| Formula | Space group | Functional | Maximum local spin moment [μ_B] |
|---|---|---|---|
| Fe3Li4Ge | R32 | PBE | 2.460 |